DFT-LDA predicts that ordered Sn0.75Ge0.25O2 in Immm has an energy of mixing from SnO2 and GeO2 in the P42/mnm structure of 33.10 meV/atom.